{"compound": "clean RuAl(110)", "system": "W atom (bonded to 6 F, and to Ru of the surface) of intact adsorbed WF6, coverage 1.00 per nm²", "method": "RPBE ΔSCF on r2SCAN+rVV10 geometries", "remark": "not checked against measurements; partly dissociated, with a bond stretched by over 18%; at best metastable, as a reacted form is lower; less sure for a transition metal in a compound", "XPS chemical shift of W 4f7/2 vs. W bonded to 6 F in WF6(g) (adsorbate-free surface work function added) [eV]": -6.71}